First-principles data

Calculations on a single Cu adatom at a B-type step on Cu(111) with 50% Ni in the edge row, at every other site with transition-state theory on r²SCAN+rVV10 (remark: this method missed its lab check on barriers; the added element's arrangement is assumed; the prefactor is assumed, and may be tenfold off) yield an interlayer mass-transport rate per path, exchange mechanism, downward, at 25 °C of 1.1e+07 s⁻¹, an interlayer mass-transport rate per path, exchange mechanism, downward, at 100 °C of 1.3e+08 s⁻¹, an interlayer mass-transport rate per path, exchange mechanism, downward, at 250 °C of 2e+09 s⁻¹ and an interlayer mass-transport rate per path, exchange mechanism, downward, at 400 °C of 9.2e+09 s⁻¹.

Calculations on a single Ru adatom at an Ti-decorated B step of Ru(0001) (triangular microfacet, Ti in every third edge site) with transition-state theory on PBEsol (remark: the same calculation in r2SCAN+rVV10 missed its lab check on barriers; the adatom is metastable, as it's lower once it enters or rearranges the surface; functionals disagree on its spin; the added element's arrangement is assumed; the prefactor is assumed, and may be tenfold off) yield an interlayer mass-transport rate per path, exchange mechanism, downward, at 25 °C of 1.7e+09 s⁻¹, an interlayer mass-transport rate per path, exchange mechanism, downward, at 100 °C of 7.9e+09 s⁻¹, an interlayer mass-transport rate per path, exchange mechanism, downward, at 250 °C of 4.6e+10 s⁻¹ and an interlayer mass-transport rate per path, exchange mechanism, downward, at 400 °C of 1.2e+11 s⁻¹.

With transition-state theory on PBEsol with r²SCAN+rVV10's prefactor, we obtain for a single Ir adatom at an Ti-substituted A-type step of Ir(111), with every second edge atom replaced by Ti (remark: the same calculation in r2SCAN+rVV10 missed its lab check on barriers; the added element's arrangement is assumed; the prefactor is assumed, and may be tenfold off; only a scale, as the barrier is under 3 kT) an interlayer mass-transport rate per path, exchange mechanism, downward, at 250 °C of 2.2e+11 s⁻¹ and an interlayer mass-transport rate per path, exchange mechanism, downward, at 400 °C of 3.7e+11 s⁻¹.

With transition-state theory on PBEsol with r²SCAN+rVV10's prefactor, we obtain for a single Ru adatom at a close-packed step of Mo(110) (remark: the same calculation in r2SCAN+rVV10 missed its lab check on barriers; the prefactor is assumed, and may be tenfold off) an interlayer mass-transport rate per path, exchange mechanism, downward, at 25 °C of 0.00015 s⁻¹, an interlayer mass-transport rate per path, exchange mechanism, downward, at 100 °C of 0.26 s⁻¹, an interlayer mass-transport rate per path, exchange mechanism, downward, at 250 °C of 1300 s⁻¹ and an interlayer mass-transport rate per path, exchange mechanism, downward, at 400 °C of 140000 s⁻¹.

Calculations on a single Rh adatom at an Cu-substituted A-type step of Rh(111), with every second edge atom replaced by Cu with transition-state theory on RPBE with PBEsol's prefactor (remark: the same calculation in r2SCAN+rVV10 missed its lab check on barriers; the added element's arrangement is assumed; the prefactor is assumed, and may be tenfold off) yield an interlayer mass-transport rate per path, exchange mechanism, downward, at 25 °C of 1.1e+06 s⁻¹, an interlayer mass-transport rate per path, exchange mechanism, downward, at 100 °C of 2.1e+07 s⁻¹, an interlayer mass-transport rate per path, exchange mechanism, downward, at 250 °C of 5.9e+08 s⁻¹ and an interlayer mass-transport rate per path, exchange mechanism, downward, at 400 °C of 3.8e+09 s⁻¹.

Calculations on a single Al adatom at an Ge-substituted A-type step of Al(111), with every second edge atom replaced by Ge with transition-state theory on PBEsol with r²SCAN+rVV10's prefactor (remark: the same calculation in r2SCAN+rVV10 missed its lab check on barriers; the adatom is metastable, as it's lower once it enters or rearranges the surface; the added element's arrangement is assumed; the prefactor is assumed, and may be tenfold off) yield an interlayer mass-transport rate per path, exchange mechanism, downward, at 25 °C of 1.6e+10 s⁻¹ and an interlayer mass-transport rate per path, exchange mechanism, downward, at 100 °C of 4.5e+10 s⁻¹.

Calculations on a single Mo adatom at a type-A step edge (square microfacet) of Co(0001) with transition-state theory on RPBE (remark: the same calculation in r2SCAN+rVV10 missed its lab check on barriers; functionals disagree on its spin; the prefactor is assumed, and may be tenfold off; only a scale, as the barrier is under 3 kT) yield an interlayer mass-transport rate per path, exchange mechanism, downward, at 400 °C of 2.9e+11 s⁻¹.

Calculations on Co/Pt(111) (single adatom, B step, triangular microfacet) with transition-state theory on RPBE with PBEsol's prefactor (remark: the same calculation in r2SCAN+rVV10 missed its lab check on barriers; the prefactor is assumed, and may be tenfold off) yield an interlayer mass-transport rate per path, exchange mechanism, downward, at 25 °C of 33000 s⁻¹, an interlayer mass-transport rate per path, exchange mechanism, downward, at 100 °C of 1.3e+06 s⁻¹, an interlayer mass-transport rate per path, exchange mechanism, downward, at 250 °C of 9e+07 s⁻¹ and an interlayer mass-transport rate per path, exchange mechanism, downward, at 400 °C of 9.3e+08 s⁻¹.